First-principles data

Zr3TiN in Pm-3m was studied in r2SCAN, where its average Zr Bader charge equals 0.73 e, its average Ti Bader charge equals -0.10 e and its average N Bader charge equals -2.09 e.
A-site-ordered perovskite YCu3Mn4O12 in Im-3 was studied in r²SCAN+U, where its average Y Bader charge equals 2.25 e, its average Cu Bader charge equals 1.22 e, its average Mn Bader charge equals 1.98 e and its average O Bader charge equals -1.15 e.
Within r2SCAN, Ca4Zn3Si in Pmm2 is found to have an average Ca Bader charge of 1.33 e, an average Zn Bader charge of -1.21 e and an average Si Bader charge of -1.71 e.
Within r2SCAN, K2MgPd3F12 in C2/m is found to have an average K Bader charge of 0.94 e, an average Mg Bader charge of 1.80 e, an average Pd Bader charge of 1.52 e and an average F Bader charge of -0.69 e.
YbNiIn2 in Cmcm was studied in r2SCAN, where its average Yb Bader charge equals 1.34 e, its average Ni Bader charge equals -0.82 e and its average In Bader charge equals -0.26 e.
Within r²SCAN+rVV10, Na2TlGaSe4 in I-42m is found to have an average Na Bader charge of 0.87 e, an average Tl Bader charge of 0.74 e, an average Ga Bader charge of 1.07 e and an average Se Bader charge of -0.89 e.
Ti6GaAs2 in P-62m was studied in r2SCAN, where its average Ti Bader charge equals 1.00 e, its average Ga Bader charge equals -2.09 e and its average As Bader charge equals -1.96 e.
Within r²SCAN+rVV10, Sr2AuBi2 in C2/m is found to have an average Sr Bader charge of 1.38 e, an average Au Bader charge of -0.97 e and an average Bi Bader charge of -0.90 e.
Within r²SCAN+rVV10, RbPt2Te3 in R-3m is found to have an average Rb Bader charge of 0.80 e, an average Pt Bader charge of -0.47 e and an average Te Bader charge of 0.05 e.
Within r2SCAN, RbKF6 in C2/m is found to have an average Rb Bader charge of 0.94 e, an average K Bader charge of 0.92 e and an average F Bader charge of -0.31 e.
Within r2SCAN, CrAl5 in R-3c is found to have an average Cr Bader charge of -0.34 e and an average Al Bader charge of 0.07 e.
Within r2SCAN, La12InGe5 in Immm is found to have an average La Bader charge of 0.86 e, an average In Bader charge of -2.05 e and an average Ge Bader charge of -1.66 e.
NiRh5Al4 in P4/mmm was studied in r2SCAN, where its average Ni Bader charge equals 0.25 e, its average Rh Bader charge equals -1.72 e and its average Al Bader charge equals 2.09 e.
C3H4KN7O in P21 was studied in r²SCAN+rVV10, where its average K Bader charge equals 0.87 e, its average C Bader charge equals 1.06 e, its average O Bader charge equals -1.27 e, its average N Bader charge equals -0.68 e and its average H Bader charge equals 0.49 e.
Ba3MoO6 in P2_1/c was studied in r2SCAN, where its average Ba Bader charge equals 1.58 e, its average Mo Bader charge equals 2.88 e and its average O Bader charge equals -1.27 e.
Within r²SCAN+rVV10, C30H28N2O4S4 in P-1 is found to have an average C Bader charge of 0.17 e, an average H Bader charge of 0.04 e, an average O Bader charge of -1.21 e, an average N Bader charge of -1.26 e and an average S Bader charge of 0.29 e.
SrMnPoO6 in P312 was studied in r2SCAN, where its average Sr Bader charge equals 1.71 e, its average Mn Bader charge equals 2.00 e, its average Po Bader charge equals 2.96 e and its average O Bader charge equals -1.11 e.
Ca5AgIn4 in P4/mmm was studied in r2SCAN, where its average Ca Bader charge equals 1.31 e, its average Ag Bader charge equals -1.37 e and its average In Bader charge equals -1.30 e.
Within r²SCAN+rVV10, MgHgSn2As4 in I-4 is found to have an average Mg Bader charge of 1.59 e, an average Hg Bader charge of 0.13 e, an average Sn Bader charge of 0.84 e and an average As Bader charge of -0.85 e.
Cs2Bi2MnS5 in Pnma was studied in r²SCAN+rVV10, where its average Cs Bader charge equals 0.81 e, its average Bi Bader charge equals 1.36 e, its average Mn Bader charge equals 1.16 e and its average S Bader charge equals -1.10 e.
Ba2CrTaO6 in Fm-3m was studied in r²SCAN+U, where its average Ba Bader charge equals 1.58 e, its average Cr Bader charge equals 1.90 e, its average Ta Bader charge equals 2.94 e and its average O Bader charge equals -1.33 e.
Within r²SCAN+rVV10, MgInGaSe4 in I-4 is found to have an average Mg Bader charge of 1.64 e, an average In Bader charge of 1.12 e, an average Ga Bader charge of 1.08 e and an average Se Bader charge of -0.96 e.
Within r2SCAN, D022 TiAl3 in I4/mmm is found to have an average Ti Bader charge of 0.91 e and an average Al Bader charge of -0.30 e.
Within r²SCAN+rVV10, C6H4Cl2 in P21/c is found to have an average C Bader charge of 0.03 e, an average H Bader charge of 0.09 e and an average Cl Bader charge of -0.26 e.
K2MnO4 (potassium manganate(VI)) in Pnma was studied in r²SCAN+U, where its average K Bader charge equals 0.88 e, its average Mn Bader charge equals 1.99 e and its average O Bader charge equals -0.94 e.
Within r2SCAN, Mg4Au3Ge in P4/mmm is found to have an average Mg Bader charge of 1.61 e, an average Au Bader charge of -1.68 e and an average Ge Bader charge of -1.41 e.
Within r2SCAN, CaMg2Zn6 in P6/mmm is found to have an average Ca Bader charge of 1.30 e, an average Mg Bader charge of 1.55 e and an average Zn Bader charge of -0.74 e.
Within r2SCAN, Mg2ZrPd in Cmcm is found to have an average Zr Bader charge of 0.82 e and an average Pd Bader charge of -3.18 e.
Within r2SCAN, AgGa2Al5 in I4/mmm is found to have an average Ag Bader charge of -0.81 e, an average Ga Bader charge of -0.68 e and an average Al Bader charge of 0.43 e.
Within r²SCAN+rVV10, CsBa2I5 in Immm is found to have an average Cs Bader charge of 0.86 e, an average Ba Bader charge of 1.49 e and an average I Bader charge of -0.77 e.
Ba6Bi3O in Cmc2_1 was studied in r²SCAN+rVV10, where its average Ba Bader charge equals 1.23 e, its average Bi Bader charge equals -1.97 e and its average O Bader charge equals -1.48 e.
Nb4AuC2S in P-6m2 was studied in r2SCAN, where its average Nb Bader charge equals 1.54 e, its average Au Bader charge equals -1.10 e, its average C Bader charge equals -1.90 e and its average S Bader charge equals -1.27 e.